At the DFT (PBEsol) level, amorphous RhSi (a-RhSi) (generated by melt quenching) (remark: not fully relaxed; a learned potential made the glass) shows a d_min(Rh–Rh) of 2.65 Å, a separation of the closest Rh–Si pair of 2.25 Å and a d_min(Si–Si) of 2.36 Å.